According to r2SCAN, Ga diffusion in the fcc Ir matrix, away from grain boundaries (remark: this method missed its lab check) has an energy difference between substitutional Ga and the most stable state of Ga there of 0.00 eV and a ΔE(Ga_Ir–V_Ir) vs. the lowest-energy Ga configuration there of 1.55 eV.

According to RPBE, Ga diffusing along the Σ11 (113)[11̄0] STGB of fcc Rh (remark: the same calculation in r2SCAN missed its lab check) has an energy difference between substitutional Ga and the most stable state of Ga there of 0.00 eV, a ΔE(Ga_Rh–V_Rh) vs. the lowest-energy Ga configuration there of 1.29 eV and an energy of the Ga interstitial/interstitialcy relative to the lowest-energy Ga configuration there of 2.52 eV.